Computed values

Task: estimate the HSE06 result for Ge on Al's site next to Li on Al's site in wurtzite AlN in P63mc (charge +1, spin 1, about C1 symmetry, nucleus: Li with 4 N at 1.90 to 2.30 Å, part of the defect, 2.17 Å from the atom with the most spin) (remark: the ground state is unsure).
Answer: smallest-magnitude principal value of the ⁷Li hyperfine tensor 0.09 MHz, ⁷Li principal hyperfine coupling constant of intermediate magnitude -1.56 MHz and ⁷Li principal hyperfine coupling constant of largest magnitude -5.67 MHz